## Cd2Zn2S3Se in P3m1, -3% biaxial strain in the (0001) plane
GGA-PBEsol results
lowest Γ-point phonon frequency excluding acoustic modes (imaginary reported as negative): 25.68 cm⁻¹

## PdFe2 in P-3m1
GGA-PBEsol results
remark: without LO-TO splitting
highest Γ-point phonon frequency: 293 cm⁻¹

## 8H-SiC in P63mc, +2% biaxial strain in the (0001) plane
GGA-PBEsol results
theoretical lowest direct band-gap energy E_dir: 2.740 eV
measured: unstrained SiC (3C, F-43m): smallest direct gap = 6.0 eV (298 K)

## hexagonal C2 Si1 V1 in P6₃mc
MACE-MPA-0 (machine-learned potential) results
atomic volume: 11.1 Å^3/atom

## Hf3TiO8 in C222, +1% biaxial strain in the (001) plane
GGA-PBE results
largest Ti–ligand distance in the first coordination shell: 2.058 Å
εzz (z normal to the (001) plane): -1.185 %

## Zr11VO24 in Pmm2
r²SCAN results
remark: doubtful: it includes the strain energy of another functional's geometry
formation energy: -3.61 eV atom⁻¹

## rhombohedral Pb1 Te2 Zn1 in R3̄m
r2SCAN+rVV10 results
N(E) within ~0.2 eV of EF: 0.127 states/eV per atom

## TaTi2VSi4 in Pmm2
DFT-LDA results
remark: doubtful: the k-mesh, or the interpolation on it, may be too coarse
N(E) within ~0.2 eV of EF: 0.594 states/eV per atom

## monoclinic Ge2 N1 O1 P1 in Cc, (001)-plane biaxial strain: +3.6%
GGA-PBEsol results
electron band mass: 0.27 m_0

## FeCoPtNi in Pmmm
RPBE results
N(E) within ~0.2 eV of EF: 0.671 states/eV per atom
near-EF spin polarization: -43.27 %
largest local spin magnetic moment μ_spin: 2.894 Bohr magnetons

## rock-salt GaN
GGA-PBE results
static εr: 71.1
measured: GaN (P63mc): static permittivity = 9 (300 K)

## hexagonal Sb1 Si1 in P6₃/mmc
r²SCAN results
remark: doubtful
N(E) within ~0.2 eV of EF: 0.151 states/eV per atom
mean Fermi velocity ⟨vF⟩: 6.131 10⁵ m/s